LAK on r2SCAN geometries run on melt-quenched amorphous InGaZnO4 (quench rate 3 K/ps), O atom (bonded to 1 Ga and 3 Zn at 1.88 to 2.09 Å), defect-free, quenched sample 8 (remark: such values missed their lab check; a learned potential made the glass) finished: oxygen-17 quadrupolar coupling C_Q = 1.79 MHz